Calculated properties

Calculations on a top Hf atom (originally bonded to 6 F) carrying 3 C2H5 (the surface has 3 F fewer) on HfF4(-111) (1.78 nm² cell) with r²SCAN+rVV10 yield a Bader charge on Hf of 2.40 e, a total Bader charge of the ligands of -1.51 e, an outward displacement of the Hf atom of 0.26 Å, a shortest Hf–surface bond length of 2.21 Å and a number of surface bonds retained by the Hf atom of 4.

Calculations on a top Hf atom (originally bonded to 6 F) carrying 3 acac (the surface has 3 F fewer) on amorphous HfOF2 (1.39 nm² cell) with r²SCAN+rVV10 (remark: a state may be metastable; crowded by its periodic images; one site of one small amorphous model) yield a Bader charge on Hf of 2.85 e, a total Bader charge of the ligands of -1.91 e, an outward displacement of the Hf atom of 0.18 Å, a shortest Hf–surface bond length of 2.06 Å and a number of surface bonds retained by the Hf atom of 3.